DFT results

When the V_Se× defect (next to 3 W) in ordered W₀.₅Mo₀.₅SeTe in P3m1 (24-atom cell) is calculated with rev-vdW-DF2, the average outward movement of the atoms coordinating the defect site is -0.113 angstrom and the maximum atomic displacement in the host lattice is 0.136 angstrom.
When a neutral Si-on-Pd antisite in Co2PtPdSi4 in Pm (32-atom cell) is calculated with DFT (PBEsol), the average outward movement of the atoms coordinating the defect site is 0.002 angstrom and the maximum atomic displacement in the host lattice is 0.138 angstrom.
When the Sn_Si× defect in SnSi₂ in I4/mmm (27-atom cell) is calculated with DFT (PBEsol), the average outward movement of the atoms coordinating the defect site is 0.266 angstrom and the maximum atomic displacement in the host lattice is 0.266 angstrom.
When the V_Sc× defect (site 1 of 3) in ordered Sc₀.₅In₀.₅N in Pmm2 (24-atom cell) is calculated with DFT (PBEsol), the average outward movement of the atoms coordinating the defect site is 0.162 angstrom and the maximum atomic displacement in the host lattice is 0.173 angstrom.
When the V_N× defect (next to 2 Nb and 4 Ti) in TiNbCN in P1̄ (32-atom cell) is calculated with DFT (r2SCAN), the average outward movement of the atoms coordinating the defect site is 0.075 angstrom and the maximum atomic displacement in the host lattice is 0.093 angstrom.
We ran DFT (PBEsol) on a neutral As-on-Ga antisite (site 2 of 5) in Ga5AlAs6 in P1 (24-atom cell) and found that its average outward movement of the atoms coordinating the defect site is 0.087 angstrom and its maximum atomic displacement in the host lattice is 0.127 angstrom.
When the Si_Ge× defect (site 1 of 5) in ordered Si₀.₅Ge₂.₅N₄ in Pm (42-atom cell) is calculated with DFT (PBE), the average outward movement of the atoms coordinating the defect site is -0.091 angstrom and the maximum atomic displacement in the host lattice is 0.101 angstrom.
When the V_Mo× defect (next to 3 Se and 3 Te) in ordered MoSe₀.₅Te₁.₅ in P3m1 (24-atom cell) is calculated with rev-vdW-DF2, the average outward movement of the atoms coordinating the defect site is -0.037 angstrom and the maximum atomic displacement in the host lattice is 0.110 angstrom.
We ran PBE+D3(BJ) on the Te_P× defect (3-fold site) in P₄Te₃ in R3̄m (28-atom cell) and found that its average outward movement of the atoms coordinating the defect site is 0.265 angstrom and its maximum atomic displacement in the host lattice is 0.438 angstrom.
When the V_Cu× defect (site 2 of 3) in AgCu₇O₄ in R3̄m (24-atom cell) is calculated with DFT (r2SCAN), the average outward movement of the atoms coordinating the defect site is 0.144 angstrom and the maximum atomic displacement in the host lattice is 0.144 angstrom.
When the Se_W× defect in NbW₂MoSe₈ in P6̄m2 (36-atom cell) is calculated with r2SCAN+D3(BJ), the average outward movement of the atoms coordinating the defect site is 0.138 angstrom and the maximum atomic displacement in the host lattice is 0.205 angstrom.
When the Hf_Zr× defect in ordered Hf₀.₅Zr₀.₅ in P6̄m2 (36-atom cell) is calculated with DFT (PBEsol), the average outward movement of the atoms coordinating the defect site is -0.008 angstrom and the maximum atomic displacement in the host lattice is 0.009 angstrom.